Calculated properties

RPBE gives Si diffusion along the fcc Cu Σ3[11̄0](112) STGB (remark: the same calculation in r2SCAN missed its lab check) a diffusion activation energy along [11̄0], including any defect formation of 1.12 eV, a diffusion activation energy along [111̄], including any defect formation of 1.38 eV, an activation energy in the easiest direction minus the bulk value of -0.44 eV and an activation enthalpy of s·δ·D_gb relative to volume diffusion, lowest-energy direction of -0.59 eV.
r²SCAN+rVV10 gives a single Bi adatom at a close-packed step of Rh(100) (remark: this method missed its lab check on barriers; the program warned about an electronic state; the slab's magnetism may be an artefact) an upper-terrace diffusion barrier (hopping) of 0.897 eV, a diffusion barrier for hopping along the lower step edge of 0.522 eV, an E_hop for descent over the step (from the upper edge) of 1.322 eV, an Ehrlich–Schwoebel barrier for hopping (step-descent saddle energy minus terrace saddle energy) of 0.507 eV, a push-out barrier for step descent, from the upper edge of 1.514 eV and an ESB for descent by exchange (descent transition state relative to terrace transition state) of 0.699 eV.